Calculated properties

Tl3MoO4(HTeO3)·2H2O (P-1) / r²SCAN+rVV10 / formation energy -1.24 eV/atom
AcCuSnSe3 (Cmcm) / r²SCAN+rVV10 / lowest optical vibration at Γ 36 cm⁻¹ / top vibration frequency 186 cm⁻¹
NbTi₂P₂H₂ (R3̄m) / r2SCAN / formation energy -0.86 eV/atom
Heusler InAg₂Li / anisotropic Eliashberg theory in PBEsol / superconducting temperature by anisotropic Eliashberg theory 0.1 K